Computed values

Crystal	System	Functional	Remark	Result
amorphous SiO2 with 4.1 OH per nm²	reaction OH* + PhCOOH → C7H5O2* + H2O (PhCOOH = benzoic acid), 1.45 nm² cell, gas at 10 Pa	transition-state theory on optB88-vdW//r²SCAN+rVV10	r2SCAN+rVV10 missed its lab check on sticking probabilities; an unconfirmed saddle; one patch of a glass that a learned potential made; the slab has a lower form; with estimated vibrations	log10 of the net rate per site in s⁻¹, ignoring competing reactions (150 °C) -0.6; log10 of the net rate per site in s⁻¹, ignoring competing reactions (250 °C) 1.9; log10 of the net rate per site in s⁻¹, ignoring competing reactions (350 °C) 1.7; log10 of the net rate per site in s⁻¹, ignoring competing reactions (450 °C) 1.5
amorphous Ta2O5 with 4.7 OH per nm²	reaction O-H* + Ru(EtCp)2 → O-Ru(EtCp)* + EtCpH (Ru(EtCp)2 = bis(ethylcyclopentadienyl)ruthenium) at a full inhibitor layer of acetic acid (bound by AcOH + OH* → C2H3O2* + H2O; 3.9 per nm²), less one molecule per cell,, 1.27 nm² cell, gas at 10 Pa	transition-state theory on optB88-vdW//r²SCAN+rVV10	not checked against measurements; no saddle was found; one patch of a glass that a learned potential made; other bonds change too; the products lie above the transition state; the slab has a lower form; with estimated vibrations	log10 of the net rate per site in s⁻¹, ignoring competing reactions (150 °C) -13.4; log10 of the net rate per site in s⁻¹, ignoring competing reactions (250 °C) -7.3; log10 of the net rate per site in s⁻¹, ignoring competing reactions (350 °C) -4.4
bare Ru(0001)	reaction [C4H11O3P]* + Ru(dmbd)(CO)3 → [C4H11O3P]Ru(dmbd)(CO)2* + CO (Ru(dmbd)(CO)3 = tricarbonyl(2,3-dimethylbutadiene)ruthenium) at a full inhibitor layer of butylphosphonic acid (bound by BuPO3H2 → PC4H10O3* + ½ H2; 5.7 per nm²), less one molecule per cell,, 1.57 nm² cell, gas at 10 Pa	transition-state theory on r²SCAN+rVV10	not checked against measurements; a higher saddle may lie on the way; a spectator ligand has slipped on or left its metal; the reference layer relaxed to a lower form; with estimated vibrations	log10 of the net rate per site in s⁻¹, ignoring competing reactions (150 °C) -31.3; log10 of the net rate per site in s⁻¹, ignoring competing reactions (250 °C) -25.9; log10 of the net rate per site in s⁻¹, ignoring competing reactions (350 °C) -22.2
amorphous Si3N4 surface with 4.3 NH2 nm⁻² and 4.3 NH nm⁻²	reaction N-H* + MoO2Cl2 → N-MoO2Cl* + HCl at a full inhibitor layer of benzotriazole (bound by benzotriazole + NH2* → C6H4N3* + NH3; 3.4 per nm²), less one molecule per cell,, 1.16 nm² cell, gas at 10 Pa	transition-state theory on r²SCAN+rVV10	not checked against measurements; its edge-sharing tetrahedra may be unusually reactive; one patch of a glass that a learned potential made; the slab has a lower form; with estimated vibrations	log10 of the net rate per site in s⁻¹, ignoring competing reactions (250 °C) -5.2; log10 of the net rate per site in s⁻¹, ignoring competing reactions (400 °C) -4.1; log10 of the net rate per site in s⁻¹, ignoring competing reactions (550 °C) -3.3
a-TiO2 (4.1 OH/nm²)	reaction Ru(cymene)(chd) → Ru(cymene)* + chd (Ru(cymene)(chd) = (1,3-cyclohexadiene)(p-cymene)ruthenium), 1.46 nm² cell, gas at 10 Pa	transition-state theory on HSE06-D3(BJ)//r²SCAN+rVV10	r2SCAN+rVV10 missed its lab check on sticking probabilities; a higher saddle may lie on the way; a lower path may exist; a spin crossing wasn't calculated; one patch of a glass that a learned potential made; the saddle covers only part of the step; with estimated vibrations	log10 of the net rate per site in s⁻¹, ignoring competing reactions (150 °C) -8.8; log10 of the net rate per site in s⁻¹, ignoring competing reactions (250 °C) -5.0; log10 of the net rate per site in s⁻¹, ignoring competing reactions (350 °C) -4.1; log10 of the net rate per site in s⁻¹, ignoring competing reactions (450 °C) -3.5
a-Al2O3 (7.2 OH/nm²)	reaction O-H* + MoO2Cl2 → O-MoO2Cl* + HCl at a full inhibitor layer of methanethiol (bound by MeSH + OH* → CH3S* + H2O; 4.5 per nm²), less one molecule per cell,, 1.11 nm² cell, gas at 10 Pa	transition-state theory on HSE06-D3(BJ)//r²SCAN+rVV10	not checked against measurements; an unconfirmed saddle; one patch of a glass that a learned potential made; the separated products may be too high; the slab has a lower form; with estimated vibrations	log10 of the net rate per site in s⁻¹, ignoring competing reactions (250 °C) -2.1; log10 of the net rate per site in s⁻¹, ignoring competing reactions (400 °C) -1.4; log10 of the net rate per site in s⁻¹, ignoring competing reactions (550 °C) -1.4
bare W(110)	reaction Mo(CO)6 → Mo(CO)5* + CO* at a full inhibitor layer of benzenethiol (bound by PhSH → C6H5* + S* + ½ H2; 2.0 per nm²), 1.48 nm² cell, gas at 10 Pa	transition-state theory on optB88-vdW//r²SCAN+rVV10	not checked against measurements; with estimated vibrations	log10 of the net rate per site in s⁻¹, ignoring competing reactions (150 °C) -8.5; log10 of the net rate per site in s⁻¹, ignoring competing reactions (250 °C) -7.4; log10 of the net rate per site in s⁻¹, ignoring competing reactions (350 °C) -6.6
amorphous HfO2 with 6.7 OH per nm²	reaction [C4H10O3P]H* + Ru(EtCp)2 → [C4H10O3P]Ru(EtCp)* + EtCpH (Ru(EtCp)2 = bis(ethylcyclopentadienyl)ruthenium) at a full inhibitor layer of butylphosphonic acid (bound by BuPO3H2 + OH* → PC4H10O3* + H2O; 3.3 per nm²), 1.19 nm² cell, gas at 10 Pa	transition-state theory on rev-vdW-DF2//r²SCAN+rVV10	not checked against measurements; from a constrained structure, not a true saddle; one patch of a glass that a learned potential made; with estimated vibrations	log10 of the net rate per site in s⁻¹, ignoring competing reactions (150 °C) -27.2; log10 of the net rate per site in s⁻¹, ignoring competing reactions (250 °C) -22.4; log10 of the net rate per site in s⁻¹, ignoring competing reactions (350 °C) -19.1
bare TiN(100)	reaction Hf(NMe2)4 → C8H23HfN4* + H* (by C-H scission, on the surface's metal atoms; Hf(NMe2)4 = tetrakis(dimethylamido)hafnium) at a full inhibitor layer of butanal (bound by butanal → C4H7O* + ½ H2; 5.6 per nm²), less one molecule per cell,, 1.78 nm² cell, gas at 10 Pa	transition-state theory on r²SCAN+rVV10	not checked against measurements; a higher saddle may lie on the way; an unconfirmed saddle; assumes that the H is carried off; with estimated vibrations	log10 of the net rate per site in s⁻¹, ignoring competing reactions (150 °C) -25.4; log10 of the net rate per site in s⁻¹, ignoring competing reactions (250 °C) -22.0; log10 of the net rate per site in s⁻¹, ignoring competing reactions (350 °C) -19.7
native copper oxide modeled as Cu2O(100) with 5.6 bridging OH nm⁻²	reaction [C2H5O]* + Hf(NMe2)4 → NMe2* + [C2H5O]Hf(NMe2)3 (Hf(NMe2)4 = tetrakis(dimethylamido)hafnium) at a full inhibitor layer of ethanol (bound by EtOH + OH* → C2H5O* + H2O; 5.6 per nm²), less one molecule per cell,, 1.43 nm² cell, gas at 10 Pa	transition-state theory on optB88-vdW//r²SCAN+rVV10	not checked against measurements; from a constrained structure, not a true saddle; in the adsorbed product the ligand only bridges to the surface; other bonds change too; with estimated vibrations	log10 of the net rate per site in s⁻¹, ignoring competing reactions (150 °C) -29.0; log10 of the net rate per site in s⁻¹, ignoring competing reactions (250 °C) -24.7; log10 of the net rate per site in s⁻¹, ignoring competing reactions (350 °C) -21.8
hydroxylated m-ZrO2(-111) surface (4.5 bridging OH/nm²)	reaction [C4H8O]H* + MoO2Cl2 → [C4H8O]MoO2Cl* + HCl at a full inhibitor layer of butanal (bound by butanal + H* → C4H9O*; 3.0 per nm²), 1.33 nm² cell, gas at 10 Pa	transition-state theory on rev-vdW-DF2//r²SCAN+rVV10	not checked against measurements; with estimated vibrations	log10 of the net rate per site in s⁻¹, ignoring competing reactions (250 °C) 4.2; log10 of the net rate per site in s⁻¹, ignoring competing reactions (400 °C) 4.1; log10 of the net rate per site in s⁻¹, ignoring competing reactions (550 °C) 3.5
amorphous Si2N2O substrate exposing 1.7 NH2, 3.4 OH and 3.4 NH sites per square nanometer	reaction O-H* + GeH4 → O-GeH3* + H2, 1.18 nm² cell, gas at 10 Pa	transition-state theory on HSE06-D3(BJ)//r²SCAN+rVV10	r2SCAN+rVV10 missed its lab check on sticking probabilities; its edge-sharing tetrahedra may be unusually reactive; one patch of a glass that a learned potential made; the slab has a lower form	log10 of the net rate per site in s⁻¹, ignoring competing reactions (150 °C) -14.8; log10 of the net rate per site in s⁻¹, ignoring competing reactions (250 °C) -11.8; log10 of the net rate per site in s⁻¹, ignoring competing reactions (350 °C) -9.7; log10 of the net rate per site in s⁻¹, ignoring competing reactions (450 °C) -8.2
bare Cu(111) surface	reaction Hf(NEtMe)4 → Hf(NEtMe)3* + NEtMe* (Hf(NEtMe)4 = tetrakis(ethylmethylamido)hafnium) at a full inhibitor layer of 3-hexyne (bound by hexyne → C6H9* + ½ H2; 2.7 per nm²), less one molecule per cell,, 1.48 nm² cell, gas at 10 Pa	transition-state theory on r²SCAN+rVV10	not checked against measurements; the inhibitors move aside, over an unknown barrier; the product can fall back, so it assumes a further step that takes 1 s; with estimated vibrations	log10 of the net rate per site in s⁻¹, ignoring competing reactions (150 °C) -21.6; log10 of the net rate per site in s⁻¹, ignoring competing reactions (250 °C) -20.7; log10 of the net rate per site in s⁻¹, ignoring competing reactions (350 °C) -20.0
clean C54-TiSi2(001)	reaction BuPO3H2 → C4H10O3P* + H* (by C-H scission; BuPO3H2 = butylphosphonic acid), 1.57 nm² cell, gas at 10 Pa	transition-state theory on rev-vdW-DF2//r²SCAN+rVV10	this method missed its lab check on sticking probabilities; assumes that the H is carried off; other bonds change too; the slab has a lower form; with estimated vibrations	log10 of the net rate per site in s⁻¹, ignoring competing reactions (150 °C) -1.0; log10 of the net rate per site in s⁻¹, ignoring competing reactions (250 °C) 1.8; log10 of the net rate per site in s⁻¹, ignoring competing reactions (350 °C) 3.6; log10 of the net rate per site in s⁻¹, ignoring competing reactions (450 °C) 4.1